DFT results

With HSE06, we obtain for C_O in monoclinic HfO2 (on the O site with 4 Hf neighbours at a mean 2.20 Å, net spin 1 μB at charge +1 and 0 μB at charge 0, in a metastable form at charge +1) (remark: one charge is never the lowest (negative U); such barriers missed their lab check, and real ones can be far lower) a classical electron capture barrier at charge +1 from the configuration coordinate diagram of 0.69 eV and a Marcus barrier for electron capture in charge state +1 of 0.58 eV.